Computed values

Crystal	Case	Functional	Remark	Result
Si(110):H (1 H per top Si)	etch step (*Si)(*SiH)SiF2 + H2O(g) → (*SiH)SiF2(OH) + *SiH (H2O breaking the Si-Si back bond; once the site has reacted with 1 HF), cell area 1.25 nm²	HSE06-D3(BJ)//r²SCAN+rVV10 with a ωB97M-V cluster correction	not checked against measurements	adsorption energy of the pre-reaction complex (negative if exothermic) -0.20 eV; ΔE_rxn from isolated reactants to product -1.64 eV
SiO2(101) (α-cristobalite, 4.9 F/nm²)	etch step (*O)SiF3 + COF2(g) → *OCOF + SiF4(g) (COF2 breaking the last Si-O back bond; once the site has reacted with 2 HF), cell area 1.63 nm²	HSE06-D3(BJ)//r²SCAN+rVV10 with a CCSD(T) cluster correction	not checked against measurements	adsorption energy of the pre-reaction complex (negative if exothermic) -0.37 eV; energy of reaction for infinitely separated reactants and products -0.04 eV; final-state energy relative to the separated reactants (products still adsorbed) -0.30 eV
otherwise H-covered Si(110)	reaction PH3(g) → PH2* + H* (dissociative adsorption) at two bonded surface atoms (bare Ge and bare Ge), 1.25 nm² cell	HSE06-D3(BJ)//r²SCAN+rVV10	not checked against measurements	precursor-state adsorption energy before reaction (negative = bound) -1.03 eV; energy of reaction, from isolated reactants to product -1.82 eV
otherwise H-covered Ge(001)-2×1	reaction C2H2(g) → C2H2* (addition to dangling bonds; one C atom bonds to each site) at the two atoms of one dimer (bare Ge and bare Ge), 2.56 nm² cell	rev-vdW-DF2//r²SCAN+rVV10	not checked against measurements	precursor-state adsorption energy before reaction (negative = bound) -0.41 eV; energy of reaction, from isolated reactants to product -1.75 eV
β-Si3N4(0001) surface with 6.0 NH2 and 6.0 NH groups per nm²	etch step (*N)2SiF2 + NH3(g) → (*N)SiF2(NH2) + *NH (NH3 breaking the Si-N back bond; once the site has reacted with 1 HF; the site also has a dative bond to *NH2), 1.50 nm² supercell	rev-vdW-DF2//r²SCAN+rVV10	not checked against measurements	adsorption energy of the unreacted molecule (negative = exothermic) -0.41 eV